DFT results

Q: What does hybrid DFT (HSE06) give for K4Au2PBi in #38?
A: The formation energy is -0.5 eV/atom.

Q: What does OFR2 give for cupric hexafluorosilicate in #148 (remark: doubtful: it includes the strain energy of another functional's geometry)?
A: The formation energy is -2.5 eV/atom.

Task: estimate the DFT (r2SCAN) result for LuOH in #166.
Answer: formation energy -2.5 eV/atom

Task: estimate the rev-vdW-DF2 result for Ti4PtS10 in #12.
Answer: formation energy -1.2 eV/atom

Q: What does DFT (PBEsol) give for Ag3BiSe4 in #31?
A: The formation energy is 0.0 eV/atom.

Q: What does DFT (r2SCAN) give for Cu2Ga2Se2TeS in #1?
A: The formation energy is -0.5 eV/atom.

Task: estimate the DFT (PBEsol) result for CoPdFe6Pt2Ni6 in #8.
Answer: formation energy 0.0 eV/atom

Q: What does DFT (PBEsol) give for La3LuTe2SeS in Pm?
A: The formation energy is -1.8 eV/atom.

Q: What does LAK give for Hf2Co2Zn in #71 (remark: doubtful: it includes the strain energy of another functional's geometry)?
A: The formation energy is -0.1 eV/atom.

Task: estimate the DFT (PBEsol) result for W2Cu5Pt7Pd2 in #121.
Answer: formation energy -0.1 eV/atom

Task: estimate the SevenNet-0 (machine-learned potential) result for Nd3Pt2In3 in #189.
Answer: formation energy -0.9 eV/atom

Q: What does DFT (PBEsol) give for Fe9Se8 in #225 (remark: doubtful)?
A: The formation energy is -0.2 eV/atom.